First-principles data

Compound & Symmetry & System & Method & Remark & Result \\
\hline
InF₃ & R3̄c, no. 167 & zirconium dopant on an indium site, at the chemical potential limit most favorable to the defect & r²SCAN with HSE06 band edges & further charges may be stable & formation energy in the +1 charge state with the Fermi level at the valence band maximum -5.38 eV \\
CuAu-ordered GaAs₀.₅P₀.₅ & - & cerium dopant on a gallium site, at the chemical potential limit most favorable to the defect & r²SCAN with HSE06 band edges & - & formation energy in the +2 charge state with the Fermi level at the valence band maximum 3.35 eV; formation energy in the +1 charge state with the Fermi level at the valence band maximum 2.56 eV; formation energy in the 0 charge state with the Fermi level at the valence band maximum 2.87 eV; formation energy in the -1 charge state with the Fermi level at the valence band maximum 5.23 eV; formation energy in the -2 charge state with the Fermi level at the valence band maximum 7.18 eV \\
LaB3O6 & C2/c & B vacancy, site 4e at 0 0.78 0.25, in the growth that favours it most & r²SCAN with HSE06 band edges & further charges may be stable & formation energy in the -3 charge state with the Fermi level at the valence band maximum 11.44 eV \\
La₂OSeF₂ & R3̄m, no. 166 & bromine dopant on a selenium site, at the chemical potential limit most favorable to the defect & r²SCAN with HSE06 band edges & further charges may be stable & formation energy in the +1 charge state with the Fermi level at the valence band maximum -2.28 eV \\
olivine-type Mg₂GeSe₄ & - & germanium on the selenium site, defect on 8d at 0.17, 0.52, 0.25, under the growth conditions where it forms most easily & r²SCAN with HSE06 band edges & - & formation energy in the +4 charge state with the Fermi level at the valence band maximum 0.27 eV; formation energy in the +3 charge state with the Fermi level at the valence band maximum 0.21 eV; formation energy in the +2 charge state with the Fermi level at the valence band maximum 0.39 eV; formation energy in the +1 charge state with the Fermi level at the valence band maximum 1.91 eV; formation energy in the 0 charge state with the Fermi level at the valence band maximum 2.74 eV; formation energy in the -1 charge state with the Fermi level at the valence band maximum 4.69 eV \\
parawollastonite (CaSiO₃) & P2₁/c, no. 14 & calcium-site vacancy, Wyckoff position 4e (0.03, 0.12, 0.25), at the chemical potential limit most favorable to the defect & r²SCAN with HSE06 band edges & - & formation energy in the +2 charge state with the Fermi level at the valence band maximum 2.51 eV; formation energy in the +1 charge state with the Fermi level at the valence band maximum 3.34 eV; formation energy in the -1 charge state with the Fermi level at the valence band maximum 5.66 eV; formation energy in the -2 charge state with the Fermi level at the valence band maximum 8.18 eV \\
ordered In₀.₅Al₀.₅Sb & R3m, no. 160 & hydrogen at an interstitial site, at the chemical potential limit most favorable to the defect & r²SCAN+rVV10 with HSE06 band edges & - & formation energy in the +1 charge state with the Fermi level at the valence band maximum 1.56 eV; formation energy in the -1 charge state with the Fermi level at the valence band maximum 2.19 eV \\
Ca₂Sb₂O₇ & Imma, no. 74 & antimony-site vacancy, 4d site at (0.25, 0.25, 0.75), at the chemical potential limit giving the lowest defect formation energy & r²SCAN with HSE06 band edges & - & formation energy in the -5 charge state with the Fermi level at the valence band maximum 20.24 eV \\
ordered Mg₀.₂₅Zn₀.₇₅Se & P4̄3m, no. 215 & zinc on the magnesium site, at the chemical potential limit most favorable to the defect & r²SCAN with HSE06 band edges & - & formation energy in the +2 charge state with the Fermi level at the valence band maximum 0.70 eV; formation energy in the 0 charge state with the Fermi level at the valence band maximum -0.07 eV \\
ordered Cd₀.₈Zn₀.₂Se & R3m, no. 160 & cadmium on the zinc site, at the chemical potential limit most favorable to the defect & r²SCAN+rVV10 with HSE06 band edges & Its formation energy is below zero at every Fermi level, so either the crystal takes up this defect in bulk, or a competing phase that would limit it isn't listed & formation energy in the 0 charge state with the Fermi level at the valence band maximum -0.24 eV \\
YZnAsO & P4/nmm, no. 129 & yttrium on the zinc site, at the chemical potential limit most favorable to the defect & r²SCAN with HSE06 band edges & - & formation energy in the +1 charge state with the Fermi level at the valence band maximum 1.71 eV; formation energy in the 0 charge state with the Fermi level at the valence band maximum 3.04 eV; formation energy in the -1 charge state with the Fermi level at the valence band maximum 4.07 eV; formation energy in the -2 charge state with the Fermi level at the valence band maximum 5.67 eV; formation energy in the -3 charge state with the Fermi level at the valence band maximum 7.33 eV \\
K₄BeP₂ & R3̄m, no. 166 & beryllium-site vacancy, at the chemical potential limit most favorable to the defect & r²SCAN+rVV10 with HSE06 band edges & - & formation energy in the +2 charge state with the Fermi level at the valence band maximum -0.30 eV; formation energy in the +1 charge state with the Fermi level at the valence band maximum -0.20 eV; formation energy in the 0 charge state with the Fermi level at the valence band maximum 0.80 eV; formation energy in the -1 charge state with the Fermi level at the valence band maximum 2.75 eV; formation energy in the -2 charge state with the Fermi level at the valence band maximum 5.00 eV \\